Formula & Symmetry & System & Functional & Remark & Result \\
\hline
Ti & Im-3m & - & rSCAN & - & near-Fermi-level density of states (DOS, window half-width ≈ 0.2 eV) 2.223 states/eV per atom; mean carrier speed at the Fermi energy 3.025 10⁵ m/s \\
ZnCu2 & I4/mmm & - & vdW-DF-C09 & doubtful: it relaxed to a cell whose proportions differ from the given one's by over 8% & near-Fermi-level density of states (DOS, window half-width ≈ 0.2 eV) 0.281 states/eV per atom; mean carrier speed at the Fermi energy 11.02 10⁵ m/s \\
NbZrO$_{4}$ & P4/mmm, #123 & +1.2% strain applied along the [110] axis & TPSS & - & near-Fermi-level density of states (DOS, window half-width ≈ 0.2 eV) 0.725 states/eV per atom \\
CsCl-type LiAu & Pm-3m, #221 & under +3.6% shear between [001] and [110] & PBE & - & near-Fermi-level density of states (DOS, window half-width ≈ 0.2 eV) 0.235 states/eV per atom; mean carrier speed at the Fermi energy 11.15 10⁵ m/s; ΔE vs. the undeformed cell 2.419 meV per atom; σ$_{shear}$ 1.426 GPa \\
MnZnTe$_{2}$ & R-3m, #166 & +2.4% strain applied along the [0001] axis & r²SCAN & - & near-Fermi-level density of states (DOS, window half-width ≈ 0.2 eV) 0.443 states/eV per atom; mean carrier speed at the Fermi energy 5.376 10⁵ m/s; spin polarization near the Fermi level 19.75 %; maximum atom-resolved spin moment 4.068 Bohr magnetons \\
Ta$_{2}$WRu & P4/mmm, #123 & - & r²SCAN & - & near-Fermi-level density of states (DOS, window half-width ≈ 0.2 eV) 0.353 states/eV per atom \\
WReS$_{2}$Te$_{2}$ & P-6m2, #187 & - & PBE & - & near-Fermi-level density of states (DOS, window half-width ≈ 0.2 eV) 0.337 states/eV per atom \\
IrNi2RuSi4 & Pm & at 6 GPa & r²SCAN & - & near-Fermi-level density of states (DOS, window half-width ≈ 0.2 eV) 0.303 states/eV per atom \\
Ta3Ru2 & P4/mmm & at 1.5 GPa & rSCAN & - & near-Fermi-level density of states (DOS, window half-width ≈ 0.2 eV) 0.935 states/eV per atom \\
1T-PtSe$_{2}$ & - & - & optB88-vdW & doubtful & near-Fermi-level density of states (DOS, window half-width ≈ 0.2 eV) 0.149 states/eV per atom \\
WMoN$_{2}$ & P3m1, #156 & biaxially strained by +1% in the (10-10) plane & r²SCAN & - & near-Fermi-level density of states (DOS, window half-width ≈ 0.2 eV) 0.659 states/eV per atom \\
CaLi2Si2 & I4/mmm & at 6 GPa & LDA & - & near-Fermi-level density of states (DOS, window half-width ≈ 0.2 eV) 0.289 states/eV per atom \\